DFT results

At the r2SCAN meta-GGA level, a Zn atom (bonded to 3 O and 1 H; to 4 O without the defect; 1.75 Å from the defect) at an O vacancy holding one H (charge +1; as H on metal; the missing O was bonded to 5 Zn; nearest metals Zn at 2.1 Å, Zn at 2.1 Å, Zn at 2.4 Å, Zn at 2.4 Å and Zn at 2.8 Å) in amorphous Ga-Zn-O with Ga:Zn = 1:5 (remark: such values missed their lab check; a learned potential made the glass) shows a ⁶⁷Zn NMR quadrupolar coupling parameter C_Q of 17.0 MHz and an EFG tensor asymmetry of 0.17.

According to HSE06 on r2SCAN geometries, a Zn atom (with a share of the trapped electrons; neighbours O at 1.96, 2.01 and 2.10 Å; nearest metal In at 2.75 Å; 1.94 Å from the defect) at an O vacancy with one H 4.3 Å away (charge -1; as H on metal; the missing O was bonded to 2 In and 2 Zn; the metals nearest to the vacant site are In at 1.7 Å, Zn at 1.9 Å, Zn at 2.0 Å, Zn at 2.6 Å and Zn at 3.3 Å) in amorphous multicomponent oxide with In, Ga and Zn cations in a mole ratio of 1:1:2 (remark: such values missed their lab check; a learned potential made the glass; it may ionize in a larger cell; metals trap two of the electrons, and in HSE06 such forms are almost never as stable as charge +1; includes a lasting rearrangement of the glass) has a ⁶⁷Zn NMR quadrupolar coupling parameter C_Q of 14.0 MHz and an EFG tensor asymmetry of 0.73.